La$_2$Ni$_3$Ge [P$\bar{6}$m2], biaxial ε$_∥$ = -1%, (0001) plane / HSE / average volume per atom: 19.8 Å3/atom
Rb$_4$HClBr$_2$ [P2/m] / r2SCAN+rVV10 / average volume per atom: 35.9 Å3/atom
Rb$_5$TlC$_2$O$_6$F$_2$ [Pm] / SevenNet-l3i5 (machine-learned potential) / average volume per atom: 20.1 Å3/atom
iron digermanide [P4$_2$/mnm] / GGA-PBEsol / average volume per atom: 16.2 Å3/atom
NbTiMn$_4$ [F$\bar{4}$3m] / GGA-PBEsol / average volume per atom: 12.5 Å3/atom
BaCaBeSb2 [Cmc21], +0.8% biaxial strain in the (100) plane / GGA-PBEsol / average volume per atom: 29.2 Å3/atom
BiSbGeO$_5$ [Cm], +1.6% axial strain in the [001] direction / GGA-PBEsol / average volume per atom: 14.5 Å3/atom
Co2Sn3Pb [Fmm2] / r²SCAN / average volume per atom: 18.7 Å3/atom
ZrNiCuAl [P6$_3$mc] / PET-OMat-S (machine-learned potential) / average volume per atom: 15.1 Å3/atom
LiGeF$_3$ [R3m] / DFT-LDA / average volume per atom: 12.2 Å3/atom
Al$_4$AsSe$_3$ [I4/mmm] / HISS / average volume per atom: 19.1 Å3/atom
CaPd$_2$PSb [I4mm] / r2SCAN-L / average volume per atom: 19.9 Å3/atom